formula & system & theory & distance from the Mn atom to its nearest neighbour, As (charge +2) [Å] & distance from the Mn atom to its nearest neighbour, As (charge +1) [Å] \\
\hline
CuAu-I Ga0.5Al0.5As & Mn interstitial, an ordered alloy & HSE & 2.51 & 2.45 \\